Calculated properties

According to binary-encounter-Bethe (BEB) theory on G0W0 levels//ωB97X-D3(BJ), gaseous TiCl3(O2CH) (name: trichloro(formato)titanium) (remark: not checked against measurements) has an electron-impact ionization rate constant (Maxwellian EEDF, Te = 2 eV) of 2.5e-16 m³/s, an electron-impact ionization rate constant (Maxwellian EEDF, Te = 3 eV) of 2.7e-15 m³/s, an electron-impact ionization rate constant (Maxwellian EEDF, Te = 5 eV) of 2e-14 m³/s and an electron-impact ionization rate constant (Maxwellian EEDF, Te = 10 eV) of 1.2e-13 m³/s.
At the binary-encounter-Bethe (BEB) theory on G0W0 levels//ωB97X-D3(BJ) level, gaseous BCl3(thf) (name: trichloro(tetrahydrofuran)boron) (remark: not checked against measurements) shows an electron-impact ionization rate constant (Maxwellian EEDF, Te = 2 eV) of 4.7e-16 m³/s, an electron-impact ionization rate constant (Maxwellian EEDF, Te = 3 eV) of 4.3e-15 m³/s, an electron-impact ionization rate constant (Maxwellian EEDF, Te = 5 eV) of 3.1e-14 m³/s and an electron-impact ionization rate constant (Maxwellian EEDF, Te = 10 eV) of 1.7e-13 m³/s.
According to binary-encounter-Bethe (BEB) theory on G0W0 levels//ωB97X-D3(BJ), gaseous SbH(tBu)2 (name: bis(tert-butyl)hydridoantimony) (remark: not checked against measurements) has an electron-impact ionization rate constant (Maxwellian EEDF, Te = 2 eV) of 1.1e-15 m³/s, an electron-impact ionization rate constant (Maxwellian EEDF, Te = 3 eV) of 7.4e-15 m³/s, an electron-impact ionization rate constant (Maxwellian EEDF, Te = 5 eV) of 4.4e-14 m³/s and an electron-impact ionization rate constant (Maxwellian EEDF, Te = 10 eV) of 2.2e-13 m³/s.